DFT results

Task: estimate the HSE06 hybrid DFT result for S replacing O adjacent to Zr replacing Si in α-quartz silicon(IV) oxide (charge +1, spin 1/2, about C1 symmetry, nucleus: S with 1 Si at 2.13 Å and 1 Zr at 2.75 Å, part of the defect and with the most spin) (remark: the isotropic part lacks core polarization).
Answer: isotropic ³³S hyperfine constant 19.1 MHz and dipolar part T of the ³³S hyperfine tensor (A∥ = A_iso + 2T) 83.9 MHz